Calculated properties

crystal; symmetry; functional; calculated band gap [eV]
monoclinic TaVO₄; P2₁/c; PBEsol+DMFT; 1.2